Calculated properties

We ran WC on PdNi in R-3m (-1.5% uniaxial strain along [11-20], other dimensions held) and found that its density of states within about 0.2 eV of the Fermi level is 1.656 states/eV per atom, its mean Fermi velocity is 2.793 10⁵ m/s, its spin polarisation near the Fermi level is -78.81 % and its largest spin moment on one atom is 0.804 μB.
When Al4Ni2NbTa in Cm, no. 8 (at 2.5 GPa) is calculated with GGA-PBEsol, the density of states within about 0.2 eV of the Fermi level is 0.752 states/eV per atom.
We ran PBE+D3 on Sb in Im-3m, no. 229 and found that its density of states within about 0.2 eV of the Fermi level is 0.616 states/eV per atom and its mean Fermi velocity is 14.42 10⁵ m/s.
When TaAl in P4/mmm is calculated with SCAN, the density of states within about 0.2 eV of the Fermi level is 0.338 states/eV per atom and the mean Fermi velocity is 6.077 10⁵ m/s.
When Fe3Co2Mn in P-3m1 (+1.5% biaxial strain in the (0001) plane, other dimensions held) is calculated with revPBE, the density of states within about 0.2 eV of the Fermi level is 0.862 states/eV per atom, the spin polarisation near the Fermi level is 33.43 % and the largest spin moment on one atom is 2.628 μB.
When VTiP2 in Imm2, no. 44 (+1.6% biaxial strain in the (010) plane) is calculated with r²SCAN, the density of states within about 0.2 eV of the Fermi level is 0.529 states/eV per atom, the mean Fermi velocity is 2.145 10⁵ m/s, the spin polarisation near the Fermi level is -32.91 %, the largest spin moment on one atom is 0.639 μB, the energy relative to the unstrained cell is 5.527 meV/atom and the mean in-plane stress, positive in tension is 3.887 GPa.
When Ni2PtCoSi4 in Pm, no. 6 (+2% uniaxial strain along [001]) is calculated with GGA-PBEsol, the density of states within about 0.2 eV of the Fermi level is 0.274 states/eV per atom, the energy relative to the unstrained cell is 2.901 meV/atom and the uniaxial stress, positive in tension is 3.598 GPa.
When AlHgSc6C2 in P4/mmm, no. 123 (-2.25% biaxial strain in the (001) plane) is calculated with GGA-PBEsol, the density of states within about 0.2 eV of the Fermi level is 0.633 states/eV per atom, the energy relative to the unstrained cell is 15.47 meV/atom and the mean in-plane stress, positive in tension is -6.348 GPa.
We ran WC on MgSe2 in P63/mmc, no. 194 and found that its density of states within about 0.2 eV of the Fermi level is 0.134 states/eV per atom.
We ran LDA on W7Re in C2/m and found that its density of states within about 0.2 eV of the Fermi level is 0.610 states/eV per atom.
When SnNiAg2 in Pm, no. 6 is calculated with GGA-PBE, the density of states within about 0.2 eV of the Fermi level is 0.406 states/eV per atom.
When Ta2HfVSi2 in Amm2, no. 38 (at 6 GPa) is calculated with r²SCAN, the density of states within about 0.2 eV of the Fermi level is 0.647 states/eV per atom.
When LaHF in F-43m, no. 216 (at 12 GPa) is calculated with GGA-PBE, the density of states within about 0.2 eV of the Fermi level is 0.429 states/eV per atom and the mean Fermi velocity is 4.256 10⁵ m/s.
We ran r²SCAN on TaHfSiGe in Pmn21, no. 31 and found that its density of states within about 0.2 eV of the Fermi level is 0.482 states/eV per atom.
We ran LDA on B31 NiSi (-3% biaxial strain in the (010) plane) (remark: doubtful: the k-mesh, or the interpolation on it, may be too coarse) and found that its density of states within about 0.2 eV of the Fermi level is 0.226 states/eV per atom.
We ran r²SCAN on ZnLaSbS in P4/nmm, no. 129 and found that its density of states within about 0.2 eV of the Fermi level is 0.103 states/eV per atom.
When ZrTaCN in P3m1, no. 156 (-2.4% uniaxial strain along [1-100]) is calculated with r2SCAN+D3(BJ)-ATM, the density of states within about 0.2 eV of the Fermi level is 0.657 states/eV per atom, the mean Fermi velocity is 3.049 10⁵ m/s, the energy relative to the unstrained cell is 8.840 meV/atom and the uniaxial stress, positive in tension is -10.21 GPa.
We ran GGA-PBEsol on L12 Pd3Mn in Pm-3m, no. 221 and found that its density of states within about 0.2 eV of the Fermi level is 0.968 states/eV per atom, its mean Fermi velocity is 3.352 10⁵ m/s, its spin polarisation near the Fermi level is -6.01 %, its largest spin moment on one atom is 3.852 μB, its shear modulus (Hill average) is 67.68 GPa and its Young's modulus (Hill average) is 180.9 GPa. Measurements on Pd3Mn (long-period Cu3Au-type superlattice, I4/mmm) find an ordered moment of 4.1 μB (powder, for Mn, neutron diffraction).
We ran LDA on TaCrTiC in P-3m1 (at 15 GPa) and found that its density of states within about 0.2 eV of the Fermi level is 0.971 states/eV per atom.
When Ir2Pd in I4/mmm (-3% uniaxial strain along [001], other dimensions held) is calculated with GGA-PBEsol, the density of states within about 0.2 eV of the Fermi level is 1.235 states/eV per atom.
When BiPFe2O6 in R3m, no. 160 (spins ferromagnetic) is calculated with r²SCAN, the density of states within about 0.2 eV of the Fermi level is 0.339 states/eV per atom, the spin polarisation near the Fermi level is -100 % and the largest spin moment on one atom is 3.822 μB.
When zinc-blende GaBi in F-43m is calculated with GGA-PBE, the density of states within about 0.2 eV of the Fermi level is 0.114 states/eV per atom.
When RuNiGe2 in P4/mmm (+3% biaxial strain in the (001) plane, other dimensions held) is calculated with GGA-PBEsol, the density of states within about 0.2 eV of the Fermi level is 0.672 states/eV per atom.
When NiPt2HfSi4 in Pm, no. 6 is calculated with GGA-PBEsol, the density of states within about 0.2 eV of the Fermi level is 0.429 states/eV per atom.
We ran optB88-vdW on Pd3AlPb2Br2 in Imm2 (on the lattice of Pd3AlPb2I2) (remark: doubtful: the k-mesh, or the interpolation on it, may be too coarse) and found that its density of states within about 0.2 eV of the Fermi level is 0.335 states/eV per atom.
When InTaS2 in P-6m2, no. 187 is calculated with GGA-PBE, the density of states within about 0.2 eV of the Fermi level is 0.368 states/eV per atom and the mean Fermi velocity is 5.151 10⁵ m/s.
We ran GGA-PBEsol on TaSi in P63/mmc, no. 194 (at 1.5 GPa) and found that its density of states within about 0.2 eV of the Fermi level is 0.803 states/eV per atom.
We ran LDA on a 2D sheet of GeIn2Te4 (-1.5% biaxial strain in its plane) and found that its density of states within about 0.2 eV of the Fermi level is 0.245 states/eV per atom.
When a 2D sheet of WTeO6 is calculated with GGA-PBEsol (remark: doubtful), the density of states within about 0.2 eV of the Fermi level is 0.159 states/eV per atom.
We ran r²SCAN on NiPtCoFe5 in P4/mmm, no. 123 and found that its density of states within about 0.2 eV of the Fermi level is 0.810 states/eV per atom, its spin polarisation near the Fermi level is -64.31 % and its largest spin moment on one atom is 3.013 μB.
When WInAs3 in R-3c, no. 167 (on the lattice of LaWAs3) is calculated with GGA-PBE, the density of states within about 0.2 eV of the Fermi level is 0.627 states/eV per atom.
When PbSn2Nd in P4/mmm, no. 123 is calculated with LAK, the density of states within about 0.2 eV of the Fermi level is 0.912 states/eV per atom, the spin polarisation near the Fermi level is 50.04 % and the largest spin moment on one atom is 3.215 μB.